Computed values

r²SCAN on HSE06 geometries run on monoclinic HfO2 (P21/c), Nb on Hf's site next to Si on Hf's site, charge -2, spin 1/2, about C1 symmetry, nucleus: O with 1 Si at 1.68 Å and 2 Hf at 2.11 to 2.19 Å, 4.43 Å from the atom with the most spin (remark: may be spin-contaminated) finished: e²qQ/h for ¹⁷O = -3.13 MHz, local spin population from Voronoi analysis = -0.050 electrons